Calculated properties

LiTaO3 [Cmcm, #63]; WC (remark: doubtful: it includes the strain energy of another functional's geometry); E − E(R3c) 209.3 meV atom⁻¹